Computed values

According to TASK, N substituting for O, with H added, near the a-HfO2/a-In2O3 interface (d_int = 5.5 Å (in a-In2O3, from interface #1)) (remark: one site in one model; the glass itself may hold the carrier; the passivant doesn't stay bonded at the defect; includes a wider rearrangement of the stack; an unsure charge correction; its depth differs with its charge; the same calculation in HSE06 missed its lab check) has a transition level above valence band of amorphous In2O3 (+6/0) of 1.70 eV.